First-principles data

According to DFT (r2SCAN), tetragonal ZnAu2 (I4/mmm, no. 139) has a states at the Fermi level of 0.25 per eV per atom.
According to DFT (r2SCAN), tetragonal AlTi (I41/amd, no. 141) has a states at the Fermi level of 0.42 per eV per atom.
At the DFT (r2SCAN) level, rhombohedral Be9Ta2Ti (R-3m, no. 166) shows a states at the Fermi level of 0.32 per eV per atom.
According to DFT (r2SCAN), β-Ta (P-421m, no. 113) has a states at the Fermi level of 0.69 per eV per atom.
According to DFT (r2SCAN), hexagonal Ga3PdLa3Ge2 (P-62m, no. 189) has a states at the Fermi level of 0.40 per eV per atom.
According to DFT (r2SCAN), orthorhombic Ni8La2As (Amm2, no. 38) has a states at the Fermi level of 0.68 per eV per atom.
At the DFT (r2SCAN) level, monoclinic PtZnSr2O6 (C2/m, no. 12) shows a states at the Fermi level of 0.37 per eV per atom.
According to DFT (r2SCAN), CaRh2Sb2 (C2/m) has a states at the Fermi level of 0.34 per eV per atom.